Calculated properties

Q: What does transition-state theory on optB88-vdW//r2SCAN+rVV10 give for HfI4 adsorbed on a full inhibitor layer of butanethiol (bound by BuSH + OH* → C4H9S* + H2O; 3.3 per nm²), less one molecule per cell, on OH-terminated amorphous HfO2 (6.7 OH nm⁻²) (1.19 nm² cell) (remark: not checked against measurements; one patch of a glass that a learned potential made; with estimated vibrations)?
A: The Arrhenius desorption activation energy of the intact molecule at 250 °C is 1.60 eV, the lg(k_des/s⁻¹), molecular desorption, T = 150 °C is -0.2, the lg(k_des/s⁻¹), molecular desorption, T = 250 °C is 3.5 and the lg(k_des/s⁻¹), molecular desorption, T = 350 °C is 5.9.

Task: estimate the transition-state theory on rev-vdW-DF2//r2SCAN+rVV10 result for (dimethylamino)dimethyl(octyl)silane adsorbed on clean copper (111) surface (1.48 nm² cell) (remark: this method missed its lab check on desorption; crowded by its periodic images).
Answer: Arrhenius desorption activation energy of the intact molecule at 250 °C 1.35 eV, lg(k_des/s⁻¹), molecular desorption, T = 150 °C 4.5, lg(k_des/s⁻¹), molecular desorption, T = 250 °C 7.6, lg(k_des/s⁻¹), molecular desorption, T = 350 °C 9.7 and lg(k_des/s⁻¹), molecular desorption, T = 450 °C 11.2

Task: estimate the transition-state theory on r2SCAN+rVV10 result for HfI4 adsorbed on a full inhibitor layer of butylphosphonic acid (bound by BuPO3H2 → PC4H10O3* + ½ H2; 5.7 per nm²) on clean ruthenium (0001) surface (1.57 nm² cell) (remark: not checked against measurements; the reference layer relaxed to a lower form; with estimated vibrations).
Answer: Arrhenius desorption activation energy of the intact molecule at 250 °C 0.52 eV, lg(A/s⁻¹) for desorption of the undissociated molecule, T = 250 °C 17.8, lg(k_des/s⁻¹), molecular desorption, T = 150 °C 11.5 and lg(k_des/s⁻¹), molecular desorption, T = 250 °C 12.7

Q: What does transition-state theory on optB88-vdW//r2SCAN+rVV10 give for bis(cyclopentadienyl)dihydridomolybdenum adsorbed on a full inhibitor layer of bis(dimethylamino)dimethylsilane (bound by SiMe2(NMe2)2 + H* → SiC4H12N* + C2H7N; 2.1 per nm²) on OH-terminated amorphous SiO2 (4.1 OH nm⁻²) (1.45 nm² cell) (remark: not checked against measurements; one patch of a glass that a learned potential made; the slab has a lower form; with estimated vibrations)?
A: The Arrhenius desorption activation energy of the intact molecule at 250 °C is 0.98 eV, the lg(k_des/s⁻¹), molecular desorption, T = 150 °C is 5.4, the lg(k_des/s⁻¹), molecular desorption, T = 250 °C is 7.6 and the lg(k_des/s⁻¹), molecular desorption, T = 350 °C is 9.1.

Task: estimate the transition-state theory on rev-vdW-DF2//r2SCAN+rVV10 result for Mo(CO)6 adsorbed on a full inhibitor layer of 1,2,4-triazole (bound by triazole → C2H3N3*; 2.7 per nm²) on clean tungsten (110) surface (1.48 nm² cell) (remark: not checked against measurements; with estimated vibrations).
Answer: Arrhenius desorption activation energy of the intact molecule at 250 °C 0.69 eV, lg(k_des/s⁻¹), molecular desorption, T = 150 °C 11.3 and lg(k_des/s⁻¹), molecular desorption, T = 250 °C 12.9

Q: What does transition-state theory on r2SCAN+rVV10 give for bis(cyclopentadienyl)dimethylhafnium adsorbed on TiN(111) capped by 1 ML O in the next-layer N positions, with one in three O bearing H (0.93 nm² cell) (remark: not checked against measurements)?
A: The Arrhenius desorption activation energy of the intact molecule at 250 °C is 0.89 eV, the lg(A/s⁻¹) for desorption of the undissociated molecule, T = 250 °C is 18.1, the lg(k_des/s⁻¹), molecular desorption, T = 150 °C is 7.5, the lg(k_des/s⁻¹), molecular desorption, T = 250 °C is 9.5, the lg(k_des/s⁻¹), molecular desorption, T = 350 °C is 10.9 and the lg(k_des/s⁻¹), molecular desorption, T = 450 °C is 11.8.

Q: What does transition-state theory on ωB97M-V//r2SCAN+rVV10 give for MoO2Cl2 adsorbed on a full inhibitor layer of 1,2-ethanedithiol (bound by ethanedithiol + OH* → C2H5S2* + H2O; 2.7 per nm²), less one molecule per cell, on OH-terminated amorphous Al2O3 (7.2 OH nm⁻²) (1.11 nm² cell) (remark: not checked against measurements; one patch of a glass that a learned potential made; the slab has a lower form; with estimated vibrations)?
A: The Arrhenius desorption activation energy of the intact molecule at 400 °C is 1.41 eV, the lg(k_des/s⁻¹), molecular desorption, T = 250 °C is 5.2, the lg(k_des/s⁻¹), molecular desorption, T = 400 °C is 8.2 and the lg(k_des/s⁻¹), molecular desorption, T = 550 °C is 10.1.

Task: estimate the transition-state theory on r2SCAN+rVV10 result for MoCl5 adsorbed on a full inhibitor layer of 1,2-ethanedithiol (bound by ethanedithiol + NH2* → C2H5S2* + NH3; 3.4 per nm²), less one molecule per cell, on amorphous Si3N4 with 4.3×10¹⁴ cm⁻² NH2 and 4.3×10¹⁴ cm⁻² NH (1.16 nm² cell) (remark: not checked against measurements; one patch of a glass that a learned potential made; the reference layer relaxed to a lower form; the slab has a lower form; with estimated vibrations).
Answer: Arrhenius desorption activation energy of the intact molecule at 400 °C 1.28 eV, lg(A/s⁻¹) for desorption of the undissociated molecule, T = 400 °C 17.6, lg(k_des/s⁻¹), molecular desorption, T = 250 °C 5.3, lg(k_des/s⁻¹), molecular desorption, T = 400 °C 8.0 and lg(k_des/s⁻¹), molecular desorption, T = 550 °C 9.8